EV93 run on defect chalcopyrite HgAl2S4, Cd-for-Al substitution (site 1 of 2), on 1 of 10 sublattice sites finished: total spin magnetic moment of the cell = 0.995 Bohr magnetons, maximum local spin moment = 0.087 Bohr magnetons
r2SCAN meta-GGA run on TiPdAu [I4mm], (100) surface, 8.3 Å film finished: work function Φ = 4.2 eV
r2SCAN+SOC run on Pt5Al [P-62m], (10-10) surface, 8.3 Å film finished: average DOS within approximately ±0.2 eV of the Fermi level = 0.976 states/eV per atom
HISS run on ScInS3 [Cmc21] finished: calculated lowest direct bandgap = 3.411 eV, harmonic average of the effective mass of holes over crystal directions = 0.782 m_e